- short-circuited Pt(111)/wurtzite AlN(0001)/Pt(111) capacitor, 8 cation planes thick, fcc Pt strained to fit the film, abrupt single-domain model, with 1/3 N removed and 1/3 O added for each outermost cation at its top interface, polarized away from the top interface: r²SCAN+rVV10 (remark: not checked against measurements) bulk ⟨Δz⟩ (mean out-of-plane polar cation–anion offset) 0.59 Å
- a shorted capacitor of wurtzite ZnO (0001) between IrAl(110) electrodes, 8 cation planes thick, CsCl-type IrAl strained to fit the film, abrupt single-domain model: r²SCAN+rVV10 (remark: not checked against measurements) bulk ⟨Δz⟩ (mean out-of-plane polar cation–anion offset) 0.63 Å